With HSE, we obtain for ordered Cs0.5Na0.5H (R3m, No. 160) (remark: doubtful) a hole mass (harmonic mean over directions) of 0.882 m_e.
With r²SCAN, we obtain for KBa2TaO5 (Immm, No. 71) (remark: doubtful) a hole mass (harmonic mean over directions) of 5.644 m_e.
Calculations on KTlPb2Br6 (R3, No. 146) with r²SCAN yield a hole mass (harmonic mean over directions) of 0.430 m_e.
With vdW-DF-cx, we obtain for RbK4AuBi2 (R-3m, No. 166) a hole mass (harmonic mean over directions) of 0.593 m_e.
With AM05, we obtain for Ac4N2S3 (C2/m) a hole mass (harmonic mean over directions) of 1.237 m_e.
Calculations on Zn6S5Te (Cm, No. 8) with r²SCAN yield a hole mass (harmonic mean over directions) of 0.352 m_e.
With TASK, we obtain for MgBeZnTe3 (P3m1, No. 156) a hole mass (harmonic mean over directions) of 0.345 m_e.
With TASK, we obtain for CsGaSbH (P3m1, No. 156) (remark: doubtful) a hole mass (harmonic mean over directions) of 0.153 m_e.
With r²SCAN, we obtain for NaRhTe2 (R3m, No. 160) a hole mass (harmonic mean over directions) of 0.508 m_e.
With optB86b-vdW, we obtain for BaSb2Te4 (R-3m, No. 166) (remark: doubtful: the gap is so narrow that the bands may be inverted) a hole mass (harmonic mean over directions) of 0.161 m_e.
Calculations on ScLiO2 (P63/mmc, No. 194) with PBEsol+U yield a hole mass (harmonic mean over directions) of 1.130 m_e.
With r²SCAN, we obtain for NaBZrO4 (I-4) a hole mass (harmonic mean over directions) of 2.980 m_e.
Calculations on CaAgSeI (R-3m, No. 166) with SCAN yield a hole mass (harmonic mean over directions) of 1.064 m_e.
Calculations on HfZr3O8 (P2/m) with GGA-PBEsol yield a hole mass (harmonic mean over directions) of 1.979 m_e, a shear modulus (Hill average) of 96.61 GPa, a Young's modulus (Hill average) of 251.8 GPa, a Poisson's ratio (Hill average) of 0.303 and a longitudinal speed of sound in a polycrystal of 7.340 km/s.
With r²SCAN, we obtain for MgZn2Cd4O7 (Imm2, No. 44) a hole mass (harmonic mean over directions) of 0.413 m_e, a highest zone-centre vibration of the computed cell of 560.3 cm⁻¹ and an energy of mixing from MgZn6O7 and MgCd6O7 in the Imm2 structure of 9.626 meV/atom.
With r²SCAN, we obtain for CsKPbF6 (P312) (remark: doubtful: two programs disagree under PBEsol) a hole mass (harmonic mean over directions) of 4.524 m_e.
With r²SCAN, we obtain for Cs2Ba2BiSb (P-4m2, No. 115) (remark: doubtful) a hole mass (harmonic mean over directions) of 1.082 m_e.
With GGA-PBEsol, we obtain for Sr2La2NaLiS2Se4 (Amm2) a hole mass (harmonic mean over directions) of 0.801 m_e, a shear modulus (Hill average) of 18.26 GPa, a Young's modulus (Hill average) of 48.09 GPa, a highest zone-centre vibration of the computed cell of 414.4 cm⁻¹, a Poisson's ratio (Hill average) of 0.317 and a longitudinal speed of sound in a polycrystal of 3.834 km/s.
Calculations on NaIrSe2 (R-3m, No. 166) with GGA-PBEsol yield a hole mass (harmonic mean over directions) of 0.951 m_e, a shear modulus (Hill average) of 29.72 GPa, a Young's modulus (Hill average) of 76.52 GPa, an elastic constant C11 of 149.7 GPa and an elastic constant C12 of 50.52 GPa.
With r²SCAN, we obtain for Cd2Zn2S3Se (Pm) a hole mass (harmonic mean over directions) of 0.409 m_e.
With r²SCAN, we obtain for Ru3As7P5 (P1, No. 1) (remark: doubtful) a hole mass (harmonic mean over directions) of 0.503 m_e.
With GGA-PBEsol, we obtain for CsYCdI6 (P312, No. 149) (remark: doubtful) a hole mass (harmonic mean over directions) of 1.512 m_e.
With GGA-PBEsol, we obtain for CsNa2TlCl4 (P2/m, No. 10) a hole mass (harmonic mean over directions) of 1.354 m_e, a shear modulus (Hill average) of 9.59 GPa, a Young's modulus (Hill average) of 24.93 GPa, a Poisson's ratio (Hill average) of 0.299 and a longitudinal speed of sound in a polycrystal of 2.958 km/s.
Calculations on Ba2CaMgZn2Se6 (C2/m, No. 12) with rev-vdW-DF2 yield a hole mass (harmonic mean over directions) of 0.462 m_e.